Simulation summary

## Al$_3$Ag$_3$Cu [R3]
rev-vdW-DF2 results
remark: doubtful: it includes the strain energy of another functional's geometry
ΔE$_{mix}$ vs. R3 Ag$_4$Al$_3$ and R3 Cu$_4$Al$_3$: 14.97 meV/atom